Relaxed structures from a DFT study of interstitial Li at the As core of the 30° Shockley partial in BAs (F-43m)

They can include metastable forms and reference structures, such as a clean host or a free molecule. Learned potentials proposed many of the starting structures, and made any amorphous part.

The defect in the dipole's cell (As288B288Li, charge +1), relaxed in r2SCAN:
577
Lattice="18.0959 -16.6167 0.8433 17.1672 16.6167 -0.6945 0 0 13.5337" pbc="T T T"
As 10.554 7.949 -0.266
B 12.528 8.634 -0.169
B 24.26 8.653 -0.213
B 14.578 3.103 -0.053
As 14.526 5.178 -0.113
As 20.399 5.183 -0.094
B 16.483 5.866 -0.092
B 22.339 5.882 -0.139
As 16.465 7.941 -0.107
As 22.32 7.947 -0.149
B 18.42 8.628 -0.103
As 12.545 10.719 -0.149
As 18.429 10.702 -0.081
B 14.52 11.397 -0.089
B 20.383 11.39 -0.102
As 18.511 2.416 -0.019
B 20.447 3.112 -0.046
As 14.57 13.474 -0.019
As 20.418 13.464 -0.047
B 16.543 14.168 0.002
As 16.669 -0.35 0.09
B 12.757 0.332 0.094
B 18.598 0.342 0.068
B 22.658 -2.408 0.225
As 10.831 -0.385 0.158
B 10.921 -2.456 0.258
As 24.711 -5.855 0.38
B 9.035 -5.23 0.406
As 9.005 -3.171 0.4
As 26.688 -3.02 0.422
Li 8.163 0.608 0.366
As 7.089 -5.913 0.497
B 26.683 -5.133 0.472
B 5.203 -2.47 0.601
As 5.306 -0.382 0.729
B 28.706 -2.377 0.772
B 3.387 0.345 0.803
As 34.765 -0.354 0.969
B 32.85 0.352 1.02
As 3.549 2.429 1.002
B 5.546 3.114 1.079
As 28.851 -0.298 1.156
As 5.594 5.192 1.156
B 29.115 3.183 1.296
As 29.14 5.232 1.325
B 7.58 5.853 1.323
B 25.254 5.917 1.443
As 25.24 7.967 1.448
B 9.566 8.659 1.391
As 9.657 2.378 1.538
As 27.181 2.521 1.488
As 11.564 5.17 1.5
As 23.322 5.197 1.539
As 13.516 7.945 1.539
As 21.436 2.423 1.646
B 11.621 3.09 1.572
B 23.363 3.129 1.582
As 17.47 5.177 1.609
B 13.529 5.866 1.56
B 19.417 5.867 1.598
As 19.396 7.936 1.585
B 15.481 8.63 1.58
B 21.343 8.626 1.555
As 15.494 10.708 1.605
As 21.343 10.69 1.575
B 17.457 11.395 1.62
B 21.536 0.349 1.729
As 15.577 2.412 1.662
B 17.521 3.104 1.66
As 17.501 13.471 1.682
B 19.46 14.165 1.669
B 17.747 -13.474 1.844
As 13.751 -0.359 1.799
As 19.603 -0.348 1.762
As 25.399 -0.296 1.752
B 15.682 0.339 1.766
As 15.791 -14.173 1.857
As 17.799 -11.401 1.909
B 19.76 -10.712 1.925
B 15.868 -7.945 1.947
As 15.852 -5.875 1.936
B 17.8 -5.185 1.925
As 11.905 -3.135 1.947
As 17.754 -3.112 1.874
B 13.836 -2.432 1.885
B 19.7 -2.421 1.872
B 9.827 0.295 1.864
B 13.916 -10.699 1.959
As 13.921 -8.635 1.978
As 19.781 -8.636 1.951
B 21.745 -7.95 1.993
As 21.74 -5.871 1.975
B 11.945 -5.205 1.989
B 23.702 -5.174 2.038
As 23.669 -3.094 1.966
B 25.621 -2.36 2.022
As 25.695 -8.662 2.14
B 10.024 -7.972 2.07
As 10.01 -5.918 2.073
B 8.055 -2.536 2.143
As 27.677 -5.857 2.208
B 6.118 -5.244 2.217
B 27.166 0.569 2.175
As 6.129 -3.19 2.263
B 29.663 -5.195 2.374
B 6.271 0.331 2.449
As 29.705 -3.114 2.45
B 31.706 -2.442 2.522
As 2.394 -0.356 2.484
B 0.469 0.349 2.537
As 8.085 -0.553 2.598
As 31.898 -0.356 2.694
B 30.021 0.347 2.779
As 6.531 2.395 2.776
As 30.081 2.45 2.93
B 28.171 5.923 3.035
B 8.565 3.035 3.114
B 26.21 3.287 3.139
As 8.573 5.14 3.066
As 26.208 5.292 3.132
As 10.552 7.95 3.119
B 10.552 5.852 3.156
B 22.344 5.874 3.244
As 22.321 7.938 3.234
B 12.526 8.636 3.216
B 24.266 8.627 3.171
As 12.542 10.723 3.238
As 12.629 2.396 3.314
As 24.327 2.458 3.278
B 14.578 3.102 3.332
B 20.453 3.108 3.336
As 14.525 5.177 3.271
As 20.403 5.179 3.289
B 16.481 5.865 3.291
As 16.463 7.94 3.276
B 18.419 8.627 3.28
As 18.426 10.701 3.302
B 14.517 11.399 3.298
B 20.379 11.389 3.283
As 20.411 13.464 3.339
B 18.617 0.341 3.446
B 24.364 0.368 3.391
As 18.516 2.415 3.363
As 14.564 13.476 3.371
B 16.536 14.168 3.39
As 18.702 -14.176 3.524
B 20.677 -13.479 3.545
As 16.682 -0.35 3.467
As 22.48 -0.337 3.459
B 12.777 0.325 3.486
B 14.847 -13.466 3.573
As 14.882 -11.396 3.631
As 20.733 -11.404 3.617
B 16.831 -10.707 3.61
As 16.844 -8.635 3.635
B 18.799 -7.947 3.639
As 18.787 -5.873 3.626
B 14.871 -5.19 3.627
B 20.742 -5.186 3.647
As 14.826 -3.119 3.579
As 20.697 -3.112 3.589
B 10.925 -2.465 3.648
B 16.765 -2.424 3.554
B 22.645 -2.408 3.612
As 10.854 -0.386 3.571
B 22.709 -10.723 3.68
As 11.004 -8.647 3.742
As 22.733 -8.639 3.701
B 12.946 -7.95 3.68
As 12.929 -5.887 3.67
B 24.707 -7.953 3.799
As 24.714 -5.856 3.763
B 9.047 -5.273 3.802
As 9.022 -3.233 3.8
As 26.702 -3.034 3.799
As 7.092 -5.934 3.883
B 26.689 -5.14 3.853
B 5.19 -2.462 3.988
B 27.226 0.564 4.001
B 28.734 -2.394 4.134
As 5.265 -0.364 4.114
B 3.362 0.348 4.199
As 34.747 -0.354 4.372
As 28.984 -0.322 4.419
B 32.823 0.351 4.427
As 3.546 2.433 4.387
B 5.547 3.115 4.461
As 5.593 5.192 4.54
B 29.134 3.19 4.644
As 27.213 2.512 4.719
As 29.147 5.235 4.696
B 7.579 5.857 4.707
B 9.565 8.661 4.777
As 9.628 2.347 4.898
As 11.559 5.162 4.882
As 23.32 5.196 4.933
B 13.526 5.861 4.942
B 25.252 5.914 4.856
As 13.515 7.941 4.922
As 25.241 7.961 4.854
B 21.341 8.621 4.937
As 25.525 -0.282 5.013
As 15.582 2.413 5.045
As 21.432 2.422 5.038
B 11.598 3.079 4.955
B 17.525 3.105 5.042
B 23.357 3.129 4.974
As 17.471 5.177 4.991
B 19.418 5.865 4.979
As 19.395 7.935 4.967
B 15.48 8.627 4.963
As 15.494 10.703 4.987
As 21.339 10.685 4.957
B 17.455 11.391 5.003
B 15.7 0.339 5.147
B 21.517 0.348 5.137
As 17.498 13.466 5.065
B 19.452 14.164 5.052
As 15.784 -14.174 5.248
B 17.743 -13.474 5.232
As 13.777 -0.361 5.178
As 19.593 -0.349 5.164
As 17.796 -11.401 5.294
B 13.92 -10.697 5.338
B 19.759 -10.711 5.309
As 19.78 -8.634 5.335
B 15.869 -7.945 5.331
As 15.853 -5.876 5.319
B 17.8 -5.186 5.309
As 11.918 -3.146 5.329
As 17.753 -3.114 5.259
As 23.682 -3.082 5.344
B 13.847 -2.436 5.267
B 19.698 -2.422 5.258
B 9.829 0.296 5.258
As 13.923 -8.635 5.36
B 21.746 -7.947 5.378
As 21.743 -5.866 5.359
B 11.952 -5.215 5.372
B 23.709 -5.167 5.419
B 25.647 -2.347 5.386
As 25.694 -8.661 5.525
B 10.032 -7.994 5.457
As 10.025 -5.953 5.458
B 8.055 -2.58 5.535
As 27.674 -5.854 5.595
B 6.114 -5.253 5.597
As 6.117 -3.2 5.643
B 29.656 -5.189 5.764
As 29.692 -3.104 5.846
B 6.235 0.329 5.829
B 31.687 -2.434 5.913
As 8.052 -0.567 5.864
As 2.378 -0.357 5.867
B 0.471 0.351 5.919
As 31.803 -0.342 6.108
B 29.852 0.381 6.201
As 6.529 2.391 6.157
As 30.03 2.464 6.321
As 8.573 5.137 6.445
B 28.18 5.899 6.418
B 8.568 3.03 6.484
B 26.271 3.115 6.512
As 26.243 5.197 6.509
B 10.551 5.85 6.537
As 10.552 7.948 6.5
B 22.338 5.877 6.628
As 22.318 7.94 6.618
B 12.527 8.634 6.598
B 24.259 8.64 6.554
As 12.544 10.718 6.618
B 24.513 0.379 6.74
As 12.633 2.4 6.689
As 18.512 2.415 6.748
As 24.349 2.439 6.654
B 14.582 3.105 6.713
B 20.447 3.11 6.721
As 14.527 5.178 6.654
As 20.399 5.18 6.673
B 16.483 5.866 6.675
As 16.464 7.94 6.66
B 18.419 8.626 6.663
As 18.424 10.699 6.686
B 14.519 11.397 6.678
B 20.376 11.386 6.666
As 14.567 13.473 6.748
As 20.402 13.459 6.721
As 22.559 -0.338 6.821
B 18.603 0.341 6.835
B 16.537 14.167 6.768
As 18.705 -14.175 6.907
B 20.677 -13.475 6.928
B 16.765 -2.425 6.939
As 10.909 -0.383 6.93
As 16.677 -0.352 6.856
B 12.808 0.33 6.855
B 14.823 -13.472 6.961
As 14.872 -11.399 7.016
As 20.733 -11.402 7
B 16.826 -10.71 6.995
As 16.842 -8.636 7.019
B 18.798 -7.947 7.023
As 18.788 -5.872 7.009
B 14.872 -5.193 7.011
B 20.745 -5.183 7.031
As 14.829 -3.123 6.965
As 20.703 -3.108 6.971
B 10.941 -2.471 7.024
B 22.658 -2.409 6.992
B 22.709 -10.723 7.064
As 11.006 -8.667 7.129
As 22.733 -8.639 7.086
B 12.947 -7.958 7.065
As 12.932 -5.894 7.056
As 24.711 -5.854 7.148
B 24.706 -7.951 7.182
B 9.057 -5.306 7.168
B 26.683 -5.132 7.239
As 9.049 -3.281 7.161
As 26.688 -3.02 7.189
As 7.091 -5.931 7.263
B 5.177 -2.468 7.368
B 28.706 -2.376 7.539
As 5.22 -0.364 7.488
B 3.329 0.353 7.58
As 34.755 -0.355 7.736
B 32.843 0.353 7.788
As 3.542 2.434 7.771
B 5.55 3.109 7.843
As 28.852 -0.298 7.923
As 5.594 5.188 7.923
B 29.115 3.182 8.065
As 29.141 5.231 8.095
B 7.58 5.854 8.088
B 25.254 5.912 8.21
As 25.242 7.96 8.215
B 9.566 8.659 8.158
As 9.648 2.358 8.267
As 27.181 2.52 8.256
B 11.609 3.089 8.333
B 23.362 3.127 8.35
As 11.564 5.168 8.263
As 23.322 5.195 8.307
B 13.529 5.865 8.325
As 13.515 7.945 8.306
B 15.48 8.629 8.347
B 21.343 8.624 8.321
As 21.342 10.688 8.339
As 15.581 2.413 8.429
As 21.436 2.422 8.414
B 17.524 3.105 8.427
As 17.471 5.177 8.376
B 19.418 5.866 8.365
As 19.396 7.936 8.352
As 15.492 10.707 8.372
B 17.454 11.393 8.387
B 19.449 14.164 8.436
As 8.076 -0.572 8.544
As 19.603 -0.348 8.531
As 25.398 -0.297 8.519
B 15.696 0.34 8.535
B 21.536 0.349 8.498
As 17.494 13.469 8.45
As 15.788 -14.173 8.625
B 17.743 -13.473 8.611
As 17.754 -3.113 8.643
B 19.7 -2.421 8.64
As 13.776 -0.361 8.565
B 9.898 0.307 8.588
As 17.797 -11.4 8.677
B 13.916 -10.7 8.728
B 19.758 -10.71 8.692
As 13.922 -8.636 8.747
As 19.779 -8.635 8.719
B 15.868 -7.946 8.716
As 15.853 -5.876 8.705
As 21.739 -5.87 8.743
B 17.8 -5.186 8.693
As 11.922 -3.146 8.712
As 23.668 -3.094 8.734
B 13.848 -2.435 8.651
B 10.033 -7.995 8.838
B 21.744 -7.949 8.761
As 10.026 -5.953 8.841
B 11.953 -5.215 8.754
B 23.702 -5.174 8.805
B 25.621 -2.36 8.789
As 25.694 -8.663 8.907
B 8.075 -2.585 8.85
B 27.166 0.569 8.943
As 27.677 -5.857 8.975
B 6.118 -5.249 8.978
As 6.128 -3.194 9.015
B 29.662 -5.195 9.141
As 29.705 -3.114 9.218
B 6.304 0.31 9.16
B 31.705 -2.442 9.29
As 2.367 -0.358 9.255
B 0.45 0.35 9.309
As 31.897 -0.357 9.463
B 30.02 0.347 9.549
As 6.553 2.375 9.525
As 30.08 2.45 9.7
As 8.577 5.135 9.824
B 28.17 5.924 9.808
B 8.578 3.027 9.858
B 26.21 3.287 9.908
As 26.208 5.292 9.901
B 10.554 5.852 9.919
As 10.553 7.95 9.884
B 24.267 8.628 9.936
As 24.327 2.458 10.046
As 14.526 5.178 10.037
B 22.344 5.875 10.01
As 16.464 7.94 10.043
As 22.322 7.939 10
B 12.526 8.636 9.983
B 18.419 8.627 10.046
As 12.542 10.723 10.005
B 20.379 11.389 10.047
As 12.629 2.401 10.071
As 18.516 2.415 10.131
B 14.579 3.104 10.097
B 20.453 3.108 10.104
As 20.403 5.179 10.056
B 16.482 5.866 10.058
As 18.427 10.701 10.068
B 14.517 11.399 10.066
As 14.564 13.476 10.14
As 20.412 13.462 10.1
As 16.681 -0.35 10.24
As 22.479 -0.337 10.227
B 12.78 0.329 10.234
B 18.616 0.342 10.218
B 24.364 0.368 10.158
B 16.536 14.168 10.159
As 18.697 -14.176 10.292
B 14.846 -13.466 10.342
B 20.672 -13.476 10.311
B 16.764 -2.424 10.323
As 10.868 -0.382 10.3
As 14.881 -11.396 10.4
As 20.731 -11.403 10.384
B 16.831 -10.707 10.379
B 22.709 -10.724 10.444
As 16.844 -8.635 10.403
B 18.798 -7.947 10.407
As 12.93 -5.886 10.442
As 18.786 -5.873 10.394
B 14.871 -5.189 10.396
B 20.741 -5.185 10.415
As 14.827 -3.119 10.351
As 20.696 -3.112 10.358
B 10.935 -2.463 10.4
B 22.644 -2.408 10.38
As 11.004 -8.646 10.518
As 22.733 -8.64 10.468
B 12.946 -7.949 10.45
As 24.713 -5.857 10.53
B 9.051 -5.278 10.539
As 9.036 -3.238 10.528
B 24.707 -7.954 10.565
As 7.095 -5.933 10.643
B 26.689 -5.14 10.62
As 26.702 -3.034 10.566
B 5.192 -2.467 10.745
B 27.226 0.564 10.769
B 28.733 -2.394 10.902
As 5.274 -0.371 10.852
B 3.362 0.346 10.946
As 34.746 -0.355 11.145
As 3.546 2.427 11.146
As 28.983 -0.322 11.187
B 32.821 0.351 11.199
B 5.55 3.102 11.201
As 5.596 5.186 11.3
B 29.134 3.191 11.414
As 27.213 2.513 11.487
As 29.147 5.237 11.467
B 7.582 5.85 11.468
B 9.565 8.659 11.543
As 9.644 2.358 11.645
As 11.563 5.168 11.646
B 25.252 5.92 11.624
As 25.239 7.969 11.622
B 11.606 3.088 11.719
B 23.357 3.132 11.742
As 23.32 5.199 11.7
B 13.528 5.864 11.708
B 19.418 5.867 11.746
As 13.516 7.943 11.689
As 19.397 7.937 11.734
B 15.482 8.628 11.73
B 21.343 8.626 11.703
As 21.344 10.69 11.721
As 8.022 -0.574 11.766
As 25.525 -0.282 11.78
As 15.579 2.413 11.812
As 21.432 2.423 11.806
B 17.523 3.105 11.809
As 17.471 5.178 11.758
As 15.496 10.705 11.754
B 17.459 11.393 11.77
As 17.505 13.468 11.832
B 19.463 14.164 11.818
As 13.753 -0.358 11.948
As 19.593 -0.348 11.933
B 15.684 0.34 11.918
B 21.517 0.349 11.905
As 15.784 -14.174 12.016
B 17.743 -13.475 12.001
As 17.752 -3.113 12.028
B 13.838 -2.432 12.036
B 19.697 -2.421 12.027
B 9.853 0.296 11.961
As 17.797 -11.401 12.062
B 13.919 -10.696 12.107
B 19.759 -10.711 12.077
As 13.923 -8.633 12.13
As 19.781 -8.634 12.103
B 15.869 -7.944 12.099
B 21.746 -7.947 12.144
As 15.852 -5.875 12.088
As 21.743 -5.867 12.125
B 11.946 -5.205 12.14
B 17.799 -5.185 12.077
As 11.908 -3.135 12.097
As 23.682 -3.082 12.111
B 10.024 -7.971 12.229
As 10.011 -5.918 12.23
B 23.709 -5.168 12.186
B 8.067 -2.547 12.234
B 25.647 -2.347 12.153
As 25.695 -8.664 12.29
As 27.674 -5.855 12.361
B 6.118 -5.244 12.359
As 6.134 -3.191 12.396
B 29.656 -5.19 12.531
As 29.692 -3.104 12.613
As 2.404 -0.358 12.632
B 6.31 0.303 12.568
B 31.687 -2.435 12.681
B 0.487 0.349 12.687
As 31.803 -0.343 12.877
As 6.518 2.404 12.911
B 29.852 0.38 12.969
As 30.031 2.463 13.089
B 8.576 3.039 13.241
As 8.575 5.141 13.212
B 28.177 5.908 13.186
B 26.271 3.118 13.279
As 26.242 5.202 13.276
B 10.555 5.85 13.303
As 24.35 2.441 13.421
B 24.514 0.38 13.506
As 12.627 2.401 13.455
As 22.56 -0.337 13.587
As 18.71 -14.177 13.673
B 14.823 -13.473 13.729
B 20.682 -13.479 13.693
As 14.821 -3.119 13.733
As 20.703 -3.107 13.738
B 16.759 -2.424 13.706
As 14.873 -11.399 13.784
As 20.736 -11.405 13.766
B 16.827 -10.71 13.762
B 22.712 -10.727 13.827
As 16.843 -8.636 13.786
B 12.943 -7.952 13.832
B 18.799 -7.947 13.79
As 12.925 -5.886 13.823
As 18.788 -5.872 13.776
B 14.867 -5.19 13.779
B 20.745 -5.183 13.797
As 11 -8.652 13.897
As 22.734 -8.641 13.85
B 24.707 -7.954 13.948
